Calculated properties

[rev-vdW-DF2] Bi2SeS2 (R-3m): net spin moment = 0.00 μ_B/atom
[r2SCAN meta-GGA] AlSb2Se2Cl4 (P-1): net spin moment = 0.00 μ_B/atom